{"compound": "rhombohedral Zr₃TiS₈ (zirconium titanium sulfide)", "space_group": "R3̄m", "method": "WC", "remark": "doubtful: the cell and its end members may not have kept one structure", "energy of mixing from TiS2 and ZrS2 in the Fd-3m structure [meV/atom]": 8.349}
{"compound": "rhombohedral ZrTi₃S₈ (zirconium titanium sulfide)", "space_group": "R3̄m", "method": "vdW-DF2", "remark": "doubtful: the cell and its end members may not have kept one structure", "energy of mixing from TiS2 and ZrS2 in the Fd-3m structure [meV/atom]": 9.049}